Calculated properties

A (11-20) thin film of Ag3 Pt1 (film thickness ~8 Å, {110}-oriented with respect to the parent cubic axes) was studied in HSEsol (remark: doubtful), where its mean density of states in a window of roughly ±0.2 eV centred on E_F equals 0.289 states/eV per atom.

A neutral vacancy on the arsenic sublattice (V_As) (site 4 of 4) in As4 In7 N2 P1 in #44 (28-atom supercell, elemental reference states) was studied in r2SCAN, where its ΔE_f equals 2.1 eV.